PBEsol predicts that the (110) ordered InTe₀.₅S₀.₅ surface [Pmn2₁] (15.6 Å slab) has an electron affinity (EA) of 4.28 eV.
PBEsol predicts that the (010) ZnBa₂AsSb surface [P2₁/m] (11.5 Å slab) has an electron affinity (EA) of 2.94 eV.
r²SCAN+D3(BJ)-ATM+SOC gives the (11-20) LuTeH surface [P-6m2] (5.8 Å slab) an electron affinity (EA) of 3.38 eV.
rVV10 gives a sheet of HfSn2Se6 [R-3] (2 layers) an electron affinity (EA) of 5.91 eV.
r²SCAN+rVV10 predicts that the (11-20) ScAcTeO₆ surface [P312] (8.0 Å slab) has an electron affinity (EA) of 4.14 eV.
HSE03 gives the (11-20) CuMgAs surface [P3m1] (8.2 Å slab) an electron affinity (EA) of 4.03 eV.
HSE06 predicts that the (010) Ni₃K₂S₄ surface [Fddd] (5.0 Å slab) has an electron affinity (EA) of 2.92 eV.
TM gives the (100) ordered PbSe₀.₅Te₀.₅ surface [Pmn2₁] (9.1 Å slab) an electron affinity (EA) of 3.71 eV.
HISS+SOC gives the (100) BiCa₄Te₂Br surface [I4/mmm] (9.4 Å slab) an electron affinity (EA) of 2.22 eV.
r²SCAN predicts that the (11-20) surface of InGa4P5 [R3m] (5.9 Å film) has an electron affinity (EA) of 4.90 eV.
r²SCAN gives the (001) surface of Sr2VN3 [C2/c] (18.3 Å film) an electron affinity (EA) of 2.14 eV.
MGGAC predicts that the (11-20) ordered Cd₀.₈Hg₀.₂Se surface [R3m] (4.3 Å slab) has an electron affinity (EA) of 3.70 eV.
TASK gives the (0001) NiMgO₃ surface [R-3] (18.0 Å slab) (remark: doubtful: the cell may not be fully relaxed) an electron affinity (EA) of 5.93 eV.
sX-LDA gives the (010) AlGaBAs₃ surface [Cm] (9.4 Å slab) an electron affinity (EA) of 4.47 eV.
SCAN+rVV10 predicts that the (11-20) magnesium cyanamide surface [P6₃/mmc] (6.5 Å slab) has an electron affinity (EA) of 1.88 eV.
HSE06 gives the (0001) indium(III) telluride surface [R-3c] (10.0 Å slab) an electron affinity (EA) of 5.22 eV.
LDA gives the (010) NaSO₂Br surface [P2₁/m] (5.5 Å slab) an electron affinity (EA) of 4.83 eV.
PBEsol gives the (100) surface of Cs2VOF5 [I4mm] (6.2 Å film) an electron affinity (EA) of 4.51 eV.
HSE06 predicts that the (100) Zn₂CdSeTe₂ surface [I-4m2] (10.7 Å slab) has an electron affinity (EA) of 3.61 eV.
r²SCAN+SOC predicts that the (001) surface of Pb7Se6Te [C2/m] (9.6 Å film) has an electron affinity (EA) of 3.95 eV.
HSE06 predicts that the (11-20) barium nitride hydride surface [P-3m1] (3.9 Å slab) has an electron affinity (EA) of 0.84 eV.
HSEsol gives the (001) iron trialuminide surface [P4₂/mnm] (12.6 Å slab) an electron affinity (EA) of 3.55 eV.
LDA predicts that an isolated sheet of AsP₃ [Cm] (N = 4 layers) (remark: doubtful) has an electron affinity (EA) of 5.29 eV.
r²SCAN+D4 gives the (11-20) CdSr₂O₃ surface [P-3m1] (10.6 Å slab) an electron affinity (EA) of 1.78 eV.
r²SCAN gives the (010) CdAg₂SiSeTe₃ surface [Cm] (17.5 Å slab) an electron affinity (EA) of 4.40 eV.
PBEsol+D3(BJ) predicts that the (001) ordered Sn₀.₅Ge₀.₂₅Si₀.₂₅ surface [P2₁/m] (14.0-Å-thick slab passivated with hydrogen) has an electron affinity (EA) of 3.93 eV.
HSE06 predicts that the (010) NbAgCs₂S₄ surface [Fddd] (10.6 Å slab) has an electron affinity (EA) of 2.81 eV.
PBEsol gives the (11-20) NbRbCl₆ surface [R-3m] (4.8 Å slab) an electron affinity (EA) of 5.04 eV.
r²SCAN predicts that the (100) surface of AlHfNbO6 [P42nm] (7.0 Å film) has an electron affinity (EA) of 4.90 eV.
HSEsol predicts that the (010) surface of In3AlN3P [Cm] (7.1 Å film) has an electron affinity (EA) of 3.88 eV.
HSE06 gives the (010) TbH₂O₂Cl surface [P2₁/m] (3.6 Å slab) (remark: not the ground state; doubtful: the cells may differ in a second way, such as a distortion that only some of them made, so their differences needn't come from the stated change) an electron affinity (EA) of 1.47 eV.
HSE06 gives the (100) surface of Zn5Se2Te3 [Imm2] (6.3 Å film) an electron affinity (EA) of 3.30 eV.